Computed values

With transition-state theory on HSE06-D3(BJ)//r2SCAN+rVV10, we obtain for the etch step Br2(g) → Br (on 1 O) + Br (on 1 Sn) (Br2 breaking its Br-Br bond) on bare rutile SnO2(110) (1.29 nm² cell) (remark: not checked against measurements; may be too low, as electrons may enter the slab's coarsely sampled conduction band; sensitive to the slab's thickness) a common logarithm of the rate coefficient in s⁻¹ for crossing the barrier from the adsorbed state at 25 °C of 7.2, a common logarithm of the rate coefficient in s⁻¹ for crossing the barrier from the adsorbed state at 250 °C of 9.4 and a common logarithm of the rate coefficient in s⁻¹ for crossing the barrier from the adsorbed state at 600 °C of 10.6.
With transition-state theory on RPBE//r2SCAN+rVV10, we obtain for the etch step (*O)3Si(NH2) + HCl(g) → (*O)3SiCl + NH3(g) (HCl replacing NH2) on α-cristobalite SiO2(101) with 4.9 NH2 per nm² (computational cell spanning 1.63 nm² in the surface plane) (remark: r2SCAN+rVV10 missed its lab check on barriers; a higher saddle may lie on the way; a lower path may exist; a proton is already shared or passed in the adsorbed state; the saddle covers only a later part of the step; the surface is metastable, as it has a lower form) a common logarithm of the rate coefficient in s⁻¹ for crossing the barrier from the adsorbed state at 25 °C of -10.2 and a common logarithm of the rate coefficient in s⁻¹ for crossing the barrier from the adsorbed state at 250 °C of -0.1.